* Nb3S4 in P63/m: DFT (r2SCAN) V/N 19 Å3/atom
* Ge3Se2S in C2/m: r2SCAN+rVV10 net magnetic moment μ 0.0 μB/atom
* orthorhombic Ag2Pd3O9 in No. 65: DFT (r2SCAN) rigidity modulus 38 GPa, modulus of elasticity 105 GPa
* tetragonal Pd12P2H5 in No. 99, spin-orbit: if heavy: isotropic Eliashberg theory in r2SCAN isotropic Migdal–Eliashberg critical temperature 13.0 K